- Mn5Ga in Cmmm, -0.5% biaxial strain in the (001) plane: r2SCAN (remark: doubtful) net spin moment 0.39 Bohr magnetons per atom
- SrCaNi4F12 in C2/m, +2% biaxial strain in (001), no Poisson relaxation: r2SCAN net spin moment 0.44 Bohr magnetons per atom
- Ti2Si2O7 in C2/m, at the lattice parameters of Sc2Si2O7: PBEsol net spin moment 0.18 Bohr magnetons per atom
- CuF2 in Cmce, at the lattice parameters of AuF2: rMGGAC net spin moment 0.33 Bohr magnetons per atom